DFT results

| Compound | Space group | Case | Functional | Remark | Isotropic hyperfine constant a(²⁹Si) [MHz] | Axial component b of the ²⁹Si hyperfine tensor (A∥ = a + 2b) [MHz] |
|---|---|---|---|---|---|---|
| 4H-SiC | - | Cl on the C site paired with vanadium on the Si site, 4H polytype, charge +2, spin 1, on the quasi-cubic site of C and the quasi-cubic site of Si, about C3v symmetry, nucleus: Si with 4 C at 1.85 to 1.93 Å, 2.68 Å from the atom with the most spin, mean of 3 alike | HSE06 | the isotropic part lacks core polarization | -16.7 | -0.79 |
| diamond cubic Si | Fd-3m | interstitial Mg, charge +1, spin 1/2, about Td symmetry, nucleus: Si with 4 Si at 2.34 to 2.44 Å and 1 Mg at 2.50 Å, 2.5 Å from the atom with the most spin, mean of 4 alike | HSE06 | probably depends on the cell's size; sensitive to the k-mesh; the isotropic part lacks core polarization | -33.5 | 0.47 |